Computed values

Compound; Case; Theory; Remark; N–Si distance in the transition state, breaking bond [Å]; Magnitude of the imaginary vibrational wavenumber at the saddle point, slab kept rigid [cm⁻¹]; net Bader charge of the adsorbate at the transition state [e]; Zero-point energy correction to the forward activation energy [eV]
reaction SiN(CH3)2* → N(CH3)2* + Si* on Ru/Si-terminated CsCl-type RuSi(110) precovered with 14.4 Si per nm²; in-plane cell area 0.97 nm²; rev-vdW-DF2; the surface itself rearranges; 2.39; 125; -0.38; -0.03
SiH₃N(CH₃)₂* dissociation to N(CH₃)₂* + SiH₃* on Si-precovered CoSi(100) (Co/Si termination, 13.7 Si adatoms nm⁻²); in-plane cell area 1.17 nm²; rev-vdW-DF2; -; 2.00; 178; -0.29; -0.04
fragmentation of surface-bound SiI₃N(C(CH₃)(NCH(CH₃)₂))(CH(CH₃)₂) into the adsorbates N,N'-diisopropylacetamidinate and SiI₃ on the cobalt/silicon-terminated (110) face of CoSi₂; iPr-amd: N,N'-diisopropylacetamidinate; rev-vdW-DF2; -; 2.93; 28; -0.98; -0.08